DFT results

When cleavage fracture on a (100) plane decorated with Sc_Mo substitutional defects in Mo (No. 229) (Sc areal density 2.52 nm⁻², i.e. 1 per 4 in-plane primitive cells, uncharged cell, interlayer spacing 1.58 Å at the cut) is calculated with r2SCAN meta-GGA (remark: r2SCAN probably overstates the clean faces' magnetism), the unrelaxed separation energy at an opening displacement of 0.25 Å is 0.436 J/m^2, the unrelaxed separation energy at an opening displacement of 0.45 Å is 1.118 J/m^2, the unrelaxed separation energy at an opening displacement of 0.65 Å is 1.899 J/m^2, the unrelaxed separation energy at an opening displacement of 0.9 Å is 2.851 J/m^2, the unrelaxed separation energy at an opening displacement of 1.4 Å is 4.364 J/m^2 and the unrelaxed separation energy at an opening displacement of 2.2 Å is 5.768 J/m^2.
We ran r2SCAN meta-GGA on decohesion between adjacent (011) planes in SnCu$_{3}$ (No. 59) (D0a, axes b < c < a, Cu/Cu terminated cleavage, interplanar distance at the cut 0.61 Å) and found that its unrelaxed separation energy at an opening displacement of 1.05 Å is 1.415 J/m^2, its unrelaxed separation energy at an opening displacement of 1.4 Å is 1.833 J/m^2, its unrelaxed separation energy at an opening displacement of 1.9 Å is 2.234 J/m^2, its unrelaxed separation energy at an opening displacement of 2.6 Å is 2.527 J/m^2, its unrelaxed separation energy at an opening displacement of 3.6 Å is 2.728 J/m^2 and its unrelaxed cleavage energy at full separation is 2.761 J/m^2.
We ran r2SCAN meta-GGA on cleavage on the (111) plane of MgO (Fm-3m) (cut between atomic planes 1.21 Å apart, with O outermost on one side and Mg on the other) (remark: may depend on the slab's thickness) and found that its unrelaxed cleavage energy at full separation is 12.506 J/m^2.
When cleavage along a (100) plane decorated with F interstitials in Cu (No. 225) (F areal density 3.92 nm⁻², i.e. 1 per 4 in-plane primitive cells, uncharged cell, interlayer spacing 1.79 Å at the cut) is calculated with r2SCAN meta-GGA, the unrelaxed separation energy at an opening displacement of 2.2 Å is 1.820 J/m^2 and the unrelaxed cleavage energy at full separation is 1.992 J/m^2.
We ran r2SCAN meta-GGA on cleavage through a sheet of Al on Ni sites in the (110) plane of NiAl (Pm-3m) (2.16 Al per nm² or 1 per 4 primitive cells of the plane, neutral cell, cut between atomic planes 2.02 Å apart, with Ni and Al outermost on both sides) and found that its unrelaxed separation energy at an opening displacement of 2.2 Å is 3.223 J/m^2 and its unrelaxed cleavage energy at full separation is 3.438 J/m^2.
When cleavage through a sheet of F on Si sites in the (111) plane of CoSi2 (Fm-3m) (fluorite-type structure, 2.05 F per nm² or 1 per 4 primitive cells of the plane, neutral cell, cut between atomic planes 1.53 Å apart, with Si outermost on both sides) is calculated with r2SCAN meta-GGA, the unrelaxed separation energy at an opening displacement of 0.25 Å is 0.339 J/m^2, the unrelaxed separation energy at an opening displacement of 0.45 Å is 0.831 J/m^2, the unrelaxed separation energy at an opening displacement of 0.65 Å is 1.321 J/m^2, the unrelaxed separation energy at an opening displacement of 0.9 Å is 1.816 J/m^2, the unrelaxed separation energy at an opening displacement of 1.4 Å is 2.400 J/m^2 and the unrelaxed separation energy at an opening displacement of 2.2 Å is 2.726 J/m^2.
We ran r2SCAN meta-GGA on cleavage along a (111) plane decorated with B interstitials in Al (No. 225) (B areal density 3.63 nm⁻², i.e. 1 per 4 in-plane primitive cells, uncharged cell, interlayer spacing 2.30 Å at the cut) and found that its unrelaxed separation energy at an opening displacement of 0.25 Å is 0.137 J/m^2, its unrelaxed separation energy at an opening displacement of 0.45 Å is 0.394 J/m^2, its unrelaxed separation energy at an opening displacement of 0.61 Å is 0.632 J/m^2, its unrelaxed separation energy at an opening displacement of 0.65 Å is 0.692 J/m^2, its unrelaxed separation energy at an opening displacement of 0.9 Å is 1.057 J/m^2 and its unrelaxed separation energy at an opening displacement of 1.4 Å is 1.628 J/m^2.